DFT results

At the DFT-HSE06 level, Fe on Cu's site in Cu2HgSiTe2S2 [C2] shows a charge-state transition level (0/+) referenced to the VBM of 0.98 eV and a charge-state transition level (0/+) under the CBM of 0.03 eV.
According to DFT-HSE06, a vacancy on the As sublattice (V_As) in Ga₄Sb₃As [I-42m, no. 121] has a charge-state transition level (−/+) referenced to the VBM of 0.40 eV and a charge-state transition level (−/+) under the CBM of 0.48 eV.
According to r2SCAN with HSE06 band edges, a Mn atom occupying a Cu lattice site (Mn_Cu) in cuprite (Cu₂O) (remark: further charges may be stable) has a charge-state transition level (0/+) referenced to the VBM of 1.44 eV and a charge-state transition level (0/+) under the CBM of 0.59 eV.
At the PBE0 level, a complex of a Sr atom occupying a La lattice site and a vacancy on the O sublattice (Sr_La–V_O) in rhombohedral LaAlO₃ (remark: a level of Sr_La–v_O may be missing) shows a charge-state transition level (+/2+) referenced to the VBM of 0.38 eV, a charge-state transition level (0/+) referenced to the VBM of 4.13 eV and a charge-state transition level (−/0) referenced to the VBM of 4.55 eV.